Formula & Theory & Remark & Valence-band offset (W0.25Mo0.75S2 minus PbI2) [eV] \\
\hline
vertical lead iodide/W$_{0.25}$Mo$_{0.75}$S$_2$ heterostructure of monolayers & r2SCAN+rVV10 with HSE06 band edges & this method failed a lab check: barrier for holes & 0.642 \\